Simulation summary

Task: estimate the HISS result for Se on Si's site near the interface of pseudomorphic Si0.75Ge0.25 on Si(001) (depth 2.0 Å in Si (interface 1), site coordinated by 4 Si) (remark: one site in one model; the same calculation in HSE06 missed its lab check).
Answer: effective correlation energy U (charge +1) 0.40 eV

Task: estimate the TASK result for interstitial H near the interface of Al2O3 on cation-terminated In0.5Ga0.5As(001) (0.1 Å into the amorphous Al2O3 from interface 1, the upper cation-terminated (001) face of In0.5Ga0.5As against Al2O3, bonded to 1 O at charge +1, bonded to 1 O at charge -1) (remark: one site in one model; the H stays a proton, with its electrons on the stack's own atoms; its depth differs with its charge; the same calculation in HSE06 missed its lab check).
Answer: effective correlation energy U (charge 0) -0.28 eV

Q: What does HISS give for an H interstitial near where pseudomorphic Al₀.₅Ga₀.₅N meets the (0001) face of GaN (0.1 Å into the Al0.5Ga0.5N from interface 2, the N face, (000-1), of GaN against Al0.5Ga0.5N, bonded to 1 Ga + 1 N at charge +1, bonded to 2 Al + 1 Ga at charge -1) (remark: one site in one model; the same calculation in HSE06 missed its lab check)?
A: The effective correlation energy U (charge 0) is -2.06 eV.

Task: estimate the HSE06 result for Si on Hf's site near the interface of monoclinic HfO2(001) on amorphous SiO2 (1.3 Å into the monoclinic HfO₂ layer from interface 1, 7-fold coordinated by O) (remark: one site in one model; involves a charge at which the stack's own anions bond to each other; this method missed its lab check).
Answer: effective correlation energy U (charge +1) -0.47 eV

Q: What does HSE06 give for V_O near the a-La₂O₃/a-SiO₂ interface (4-coordinated site (all La) in amorphous La₂O₃, 2.9 Å away from interface 2) (remark: one site in one model; includes a wider rearrangement of the stack; the carrier is trapped on other atoms nearby; not converged with the cell's size; a lower structure may be missing; this method missed its lab check)?
A: The effective correlation energy U (charge +1) is 0.50 eV.

Task: estimate the TASK result for a near-interface oxygen vacancy in the HfO₂/Ga-terminated GaAs(001) stack (0.4 Å into the amorphous HfO2 from interface 2, the lower cation-terminated (001) face of GaAs against HfO2, at a site bonded to 2 Ga + 1 Hf) (remark: one site in one model; the same calculation in HSE06 missed its lab check).
Answer: effective correlation energy U (charge 0) 2.26 eV and effective correlation energy U (charge -1) -0.11 eV

Q: What does HSE06 give for an H interstitial near where pseudomorphic In₀.₅Ga₀.₅As meets the (001) face of InP (8.9 Å into In₀.₅Ga₀.₅As from interface 1, bonded to 1 As in charge state +1 and to 1 Ga in charge state -1) (remark: one site in one model; this method missed its lab check)?
A: The effective correlation energy U (charge 0) is -0.67 eV.

Task: estimate the TASK result for a P vacancy near the interface of HfO2 on In-terminated InP(001) (2.0 Å into the InP from interface 2, the lower cation-terminated (001) face of InP against HfO2, at a site bonded to 4 In) (remark: one site in one model; the same calculation in HSE06 missed its lab check).
Answer: effective correlation energy U (charge +2) -0.46 eV

Q: What does TASK give for V_Ga near the interface of pseudomorphic Al₀.₂₅Ga₀.₇₅N on GaN(0001) (4.2 Å deep on the Al₀.₂₅Ga₀.₇₅N side of interface 1 with Ga-polar (0001) GaN, 4 N neighbours) (remark: one site in one model; the same calculation in HSE06 missed its lab check)?
A: The effective correlation energy U (charge -1) is 0.38 eV and the effective correlation energy U (charge -2) is 0.41 eV.

Task: estimate the TASK result for a C-site vacancy close to the SiO₂/4H-SiC interface, model 3 with SiO₂ on both polar faces (depth 0.7 Å in 4H-SiC from interface 2, C-face (000-1) 4H-SiC/SiO₂, 4-fold Si-coordinated site) (remark: one site in one model; the defect moves or rebonds away from this site; includes a wider rearrangement of the stack; not converged with the cell's size; the same calculation in HSE06 missed its lab check).
Answer: effective correlation energy U (charge +1) -3.47 eV

Task: estimate the TASK result for vacant N site near the junction of Si₃N₄ with the (111) surface of Si (3-coordinated site (all Si) in amorphous Si₃N₄, 5.4 Å away from interface 1) (remark: one site in one model; the defect moves or rebonds away from this site; the same calculation in HSE06 missed its lab check).
Answer: effective correlation energy U (charge 0) -1.86 eV

Task: estimate the r2SCAN result for N_O defect near the interface between amorphous Al₂O₃ and the amorphous InGaZnO₄ beneath it (site with 2 Al and 2 In neighbors in amorphous Al₂O₃, 0.4 Å away from interface 2) (remark: one site in one model; includes a wider rearrangement of the stack; not converged with the cell's size; an unsure charge correction; the same calculation in HSE06 missed its lab check).
Answer: effective correlation energy U (charge +4) 0.77 eV and effective correlation energy U (charge +3) -0.44 eV

Q: What does HSE06 give for an oxygen vacancy near the a-SiO₂/β-Ga₂O₃(-201) interface (2-coordinated site (all Si) in amorphous SiO₂, 1.3 Å away from interface 2) (remark: one site in one model; this method missed its lab check)?
A: The effective correlation energy U (charge +1) is -0.93 eV.

Q: What does HSE06 give for nitrogen interstitial close to the amorphous HfO₂/amorphous InGaZn₄O₇ interface (0.6 Å into the amorphous HfO2 from interface 2, bonded to 3 O at charge +5, bonded to 1 Hf + 1 In + 1 O + 1 Zn at charge -1) (remark: one site in one model; includes a wider rearrangement of the stack; the defect moves or rebonds away from this site; not converged with the cell's size; this method missed its lab check)?
A: The effective correlation energy U (charge 0) is 0.03 eV.

Q: What does TASK give for a Ga vacancy near the interface of Al2SiO5 on GaN(0001) (0.8 Å into the GaN from interface 1, the Ga face, (0001), of GaN against Al2SiO5, at a site bonded to 3 N + 1 O) (remark: one site in one model; the same calculation in HSE06 missed its lab check)?
A: The effective correlation energy U (charge -2) is 0.75 eV.

Task: estimate the TASK result for an H atom in an interstitial position near the boundary between orthorhombic Hf₀.₅Zr₀.₅O₂(100) and amorphous Al₂O₃ (site in a-Al₂O₃ at 3.5 Å from interface no. 1, bound to 1 O in the +1 state and to 2 Al in the -1 state) (remark: one site in one model; its depth differs with its charge; the same calculation in HSE06 missed its lab check).
Answer: effective correlation energy U (charge 0) -3.57 eV

Q: What does HISS give for Si_Hf defect near the interface between amorphous HfO₂ and the amorphous In₃GaZn₂O₈ beneath it (8-coordinated site (all O) in amorphous HfO₂, 2.5 Å away from interface 1) (remark: one site in one model; involves a charge at which the stack's own anions bond to each other; not converged with the cell's size; the same calculation in HSE06 missed its lab check)?
A: The effective correlation energy U (charge +3) is -0.36 eV, the effective correlation energy U (charge +2) is 1.47 eV and the effective correlation energy U (charge +1) is -0.89 eV.

Q: What does r2SCAN give for an O vacancy near the interface of amorphous Y2O3 on amorphous SiO2 (1.3 Å into the amorphous Y2O3 from interface 1, at a site bonded to 4 Y) (remark: one site in one model; not converged with the cell's size; a lower structure may be missing; the same calculation in HSE06 missed its lab check)?
A: The effective correlation energy U (charge +1) is 0.50 eV.

Q: What does HSE06 give for oxygen interstitial close to the amorphous HfO₂/amorphous In₂O₃ interface (layer: amorphous HfO₂, distance from interface 2: 3.4 Å, bonded atoms: 3 Hf + 1 O (charge 0), 3 Hf (charge -2)) (remark: one site in one model; its depth differs with its charge; this method missed its lab check)?
A: The effective correlation energy U (charge -1) is -0.67 eV.

Q: What does HISS give for Al_Hf defect near the interface between amorphous HfO₂ and the amorphous Al₂O₃ beneath it (6-coordinated site (all O) in amorphous HfO₂, 2.2 Å away from interface 2) (remark: one site in one model; involves a charge at which the stack's own anions bond to each other; not converged with the cell's size; the same calculation in HSE06 missed its lab check)?
A: The effective correlation energy U (charge 0) is -0.31 eV.

Q: What does r2SCAN give for interstitial H near the Ge(001)/GeO₂ interface (depth 2.5 Å in Ge (interface 2), bonded to 1 O in charge state +1 and to 1 Ge in charge state -1) (remark: one site in one model; includes a wider rearrangement of the stack; not converged with the cell's size; its depth differs with its charge; the same calculation in HSE06 missed its lab check)?
A: The effective correlation energy U (charge 0) is -0.23 eV.

Q: What does HSE06 give for N_O defect near the interface between amorphous Al₂O₃ and the amorphous InGaZn₄O₇ beneath it (site with 2 Al and 1 Zn neighbors in amorphous Al₂O₃, 0.8 Å away from interface 1) (remark: one site in one model; this method missed its lab check)?
A: The effective correlation energy U (charge 0) is 1.79 eV.

Q: What does TASK give for Ga on Si's site near the interface of Si3N4 on the polar faces of Al0.25Ga0.75N (2.8 Å into the amorphous Si3N4 from interface 2, the N face, (000-1), of Al0.25Ga0.75N against Si3N4, at a site bonded to 4 N) (remark: one site in one model; involves a charge at which the stack's own anions bond to each other; not converged with the cell's size; the same calculation in HSE06 missed its lab check)?
A: The effective correlation energy U (charge 0) is -0.32 eV.

Task: estimate the TASK result for Hf on the Si site near the interface of HfO₂ on Si(001) (1.3 Å into the Si from interface 2, the lower (001) face of Si against HfO2, at a site bonded to 4 Si) (remark: one site in one model; includes a wider rearrangement of the stack).
Answer: effective correlation energy U (charge -1) -0.27 eV